Simulation summary

According to MVS, a Mo-on-vanadium substitution (8-fold site) in V5 W4 (I4/mmm) (sublattice concentration 1/15) has a density of states within about 0.4 eV of the Fermi level of 0.927 states/eV per atom. According to GGA-PBEsol, Mg3 Sn3 Ta1 Zn3 Zr2 (P-1) has a density of states within about 0.4 eV of the Fermi level of 0.447 states/eV per atom, a shear modulus (Hill average) of 56.87 GPa, a Young's modulus (Hill average) of 141.6 GPa, a highest zone-centre vibration of the computed cell of 309.5 cm⁻¹, an energy of mixing from MgZrZnSn and MgTaZnSn in the Pmmm structure of 1.886 meV/atom and a Poisson's ratio (Hill average) of 0.245. According to r²SCAN, Y2 Zn3 (Cmcm) has a density of states within about 0.4 eV of the Fermi level of 0.815 states/eV per atom. At the r²SCAN level, Al2 Ca2 Sc1 Se6 (C2) shows a density of states within about 0.4 eV of the Fermi level of 0.326 states/eV per atom, a shear modulus (Hill average) of 32.57 GPa, a Young's modulus (Hill average) of 80.84 GPa, an energy of mixing from Ca2Sc3Se6 and Ca2Al3Se6 in the C2/m structure of 6.252 meV/atom, a Poisson's ratio (Hill average) of 0.241 and a longitudinal speed of sound in a polycrystal of 4.796 km/s. At the HLE17 level, Al2 Ge1 Ni5 (C2/m) shows a density of states within about 0.4 eV of the Fermi level of 0.498 states/eV per atom. According to GGA-PBEsol, a neutral Ni vacancy in TaCo2Ni (P4/mmm) (32-atom cell) has a density of states within about 0.4 eV of the Fermi level of 0.782 states/eV per atom, a spin polarisation near the Fermi level of -30.81 %, a net spin moment of the cell of 5.507 μB and a largest spin moment on one atom of 0.385 μB. According to HSE, a two-dimensional structure of F1 Ti1 has a density of states within about 0.4 eV of the Fermi level of 0.267 states/eV per atom. According to HSE06+D3(BJ), 1T-TiTe2 (P-3m1) has a density of states within about 0.4 eV of the Fermi level of 0.300 states/eV per atom. According to BEEF-vdW, Zn3Al5 (R-3m) has a density of states within about 0.4 eV of the Fermi level of 0.373 states/eV per atom. At the optPBE-vdW level, a Sb-on-Ta substitution (site 2 of 4) in C1 N3 Nb4 Ta4 (P3m1) (sublattice concentration 1/16) shows a density of states within about 0.4 eV of the Fermi level of 0.458 states/eV per atom. According to GGA-PBEsol, neutral antisite P on the N sublattice (site 1 of 3) in B5 N3 P2 (R3m) (calculated in a cell of 40 atoms) has a density of states within about 0.4 eV of the Fermi level of 0.044 states/eV per atom. At the r²SCAN level, Cu1 Si1 Y1 (Pmmm) shows a density of states within about 0.4 eV of the Fermi level of 0.425 states/eV per atom. According to r²SCAN, a neutral missing Ag atom (site 1 of 6) in Ag6 Al5 (Cm) (calculated in a cell of 33 atoms) has a density of states within about 0.4 eV of the Fermi level of 0.302 states/eV per atom. According to DFT-LDA, Ti2InN (P63/mmc) has a density of states within about 0.4 eV of the Fermi level of 0.530 states/eV per atom. At the vdW-DF-cx level, N3 Nb2 V1 (R32) shows a density of states within about 0.4 eV of the Fermi level of 0.193 states/eV per atom. At the HSE12s level, a Ti-on-Ta substitution in Nb3 Ru5 Ta2 (P2/m) (sublattice concentration 1/6) shows a density of states within about 0.4 eV of the Fermi level of 0.441 states/eV per atom.